Calculated properties

- orthorhombic ordered W0.75Mo0.25Se2 in Pmm2, -0.8% [100] uniaxial strain: GFN1-xTB (tight binding) mean atomic volume 18.9 Å³/atom
- InAlPAs in Pmm2: GW (G0W0 from PBEsol) calculated energy gap 1.48 eV
- zinc-blende GeC in F-43m: r2SCAN meta-GGA calculated lowest direct bandgap 3.755 eV
- orthorhombic ordered Hf0.25Ti0.75Si2 in Pmm2: SCAN D(E) averaged from about 0.4 eV below to about 0.4 eV above EF 0.246 states/eV per atom
- orthorhombic Cu2GeSe3, under biaxial strain of -1.5% in the (001) plane, other dimensions fixed: r2SCAN meta-GGA D(E) averaged from about 0.2 eV below to about 0.2 eV above EF 0.112 states/eV per atom, strain energy per atom 5.008 meV per atom, average in-plane stress (tensile positive) -2.381 GPa
- Li2TaNbO6 in Fm-3m: DFT (PBE) lowest zone-center optical phonon frequency (negative if imaginary) -233.3 cm-1
- rhombohedral ordered AlAs0.5Sb0.5 in R3m, -1% [11-20] uniaxial strain: DFT (PBEsol) strain energy per atom 0.740 meV per atom, tension-positive uniaxial stress -0.893 GPa
- wurtzite ZnO in P63mc, +1.5% shear strain between [11-20] and [0001]: DFT-LDA strain energy per atom 0.288 meV per atom, σ_shear 0.560 GPa
- InGa2P3 in I-4m2, +0.75% biaxial strain in the (110) plane: DFT (PBEsol) mean atomic volume 21.9 Å³/atom
- rhombohedral AgPO3 in R3m: PBE+D2 (remark: doubtful: it includes the strain energy of another functional's geometry) ΔHf -1.24 eV atom⁻¹
- rutile (TiO2): PBEsol+U hole conductivity effective mass (directional harmonic mean) 2.370 mₑ [measured: TiO2 (anatase, I41/amd): hole mass 0.8 m_e]
- wurtzite CuCl, +1.6% [1-100] uniaxial strain: GFN1-xTB (tight binding) calculated lowest direct bandgap 1.784 eV [measured: unstrained CuCl (F-43m): band gap 3.35 eV (298 K, direct)]
- W2S3Te in P3m1, -0.5% uniaxial strain along [1-100]: PBE0@PBE calculated energy gap 1.76 eV
- orthorhombic AuTe2I in Pmma: PW91 calculated energy gap 0.00 eV
- CuAu-ordered Ga0.5Al0.5N, -0.5% equibiaxial strain in (110): DFT (PBE) static k value 9.5
- monoclinic ScB2N3 in Cm, +1.5% equibiaxial strain in (001): SevenNet-0 (machine-learned potential) mean atomic volume 8.8 Å³/atom
- La2TiCoO6 in Fm-3m: DFT (PBEsol) lattice parameter a 7.690 angstrom, density 7.019 g/cm³, average nearest-neighbor distance 2.082 angstrom
- trigonal ordered Cd0.5Zn0.5Te in P3m1, +1.6% equibiaxial strain in (0001): revPBE electron effective mass 0.08 mₑ
- MgZn5P in P4/mmm: PET-OMat-S (machine-learned potential) ΔHf -0.01 eV atom⁻¹
- orthorhombic ordered Ga0.5Al0.5As0.5Sb0.5 in Pmm2, -3% equibiaxial strain in (001): DFT (PBEsol) mean atomic volume 25.0 Å³/atom
- Ba2Bi2O5 in P21/c: DFT (PBE) electron effective mass 0.66 mₑ
- rhombohedral Ga7P3Sb4 in R3m, -1% [0001] uniaxial strain: PET-OMat-S (machine-learned potential) mean atomic volume 25.8 Å³/atom
- beta-MoGe2, under biaxial strain of +1% in the (001) plane, other dimensions fixed: PET-MAD-S 1.6 (machine-learned potential) lowest zone-center optical phonon frequency (negative if imaginary) 173.7 cm-1
- monoclinic SnGe10Si in Pm: PET-OMAD-S (machine-learned potential) VRH shear modulus G 35.51 GPa, isotropic Young's modulus in the Voigt–Reuss–Hill (VRH) scheme 89.36 GPa, ν (Hill average) 0.258, Vickers hardness predicted by an empirical model 5.362 GPa, longitudinal sound speed in the polycrystalline material 4.597 km/s, S-wave velocity of the polycrystalline material 2.624 km/s